CuMgGe2O6 in C2/c was studied in DFT-HSE06, where its magnitude of the largest Cu magnetic moment within atomic spheres equals 0.77 Bohr magnetons.

TlWOCl$_4$ in C2/m, No. 12 was studied in DFT-HSE06, where its magnitude of the largest W magnetic moment within atomic spheres equals 0.40 Bohr magnetons.

Rb2AgCoO4 in Amm2 was studied in DFT-HSE06, where its magnitude of the largest Co magnetic moment within atomic spheres equals 1.71 Bohr magnetons.

Sr$_2$CoHfO$_6$ in Fm$\bar{3}$m, No. 225 was studied in DFT-HSE06, where its magnitude of the largest Co magnetic moment within atomic spheres equals 0.98 Bohr magnetons.

Sr$_7$CaMnTi$_7$O$_{24}$ in R3m, No. 160 was studied in DFT-HSE06, where its magnitude of the largest Mn magnetic moment within atomic spheres equals 2.60 Bohr magnetons.

Within DFT-HSE06, AgZnF$_6$ in R$\bar{3}$, No. 148 is found to have a magnitude of the largest Ag magnetic moment within atomic spheres of 0.40 Bohr magnetons and a magnitude of the largest F magnetic moment within atomic spheres of 0.20 Bohr magnetons.

Within DFT-HSE06, Mn$_2$RhO$_6$ in P$\bar{3}$1m, No. 162 is found to have a magnitude of the largest Mn magnetic moment within atomic spheres of 2.71 Bohr magnetons and a magnitude of the largest Rh magnetic moment within atomic spheres of 0.58 Bohr magnetons.

Within DFT-HSE06, MnHfSb2O8 in Cmmm is found to have a magnitude of the largest Mn magnetic moment within atomic spheres of 4.24 Bohr magnetons.